crystal  system  theory  remark  (0/−2) level's depth below the conduction band minimum [eV]  (0/−2) level relative to the valence band maximum [eV]
O interstitial in amorphous In-Zn-O (In:Zn = 5:1)  at a site where it rests at charge 0 as a peroxide ion, with O bonded to In at 2.31 Å, In at 2.36 Å, In at 2.42 Å, and O bonded to Zn at 2.06 Å, In at 2.20 Å, In at 2.39 Å  DD-PBE0  a learned potential made the glass; not checked against measurements, and a related check on crystals missed; one site in one model  0.59  2.07